{"formula": "2H-tungsten ditelluride", "case": "two-dimensional structure, 3 layers", "xc": "DFT-HSE06", "computed direct band gap [eV]": 1.381}
{"formula": "GaInSTe", "sg": "P-3m1, No. 164", "case": "two-dimensional structure, 2 layers", "xc": "HSE06+D3", "computed direct band gap [eV]": 0.795}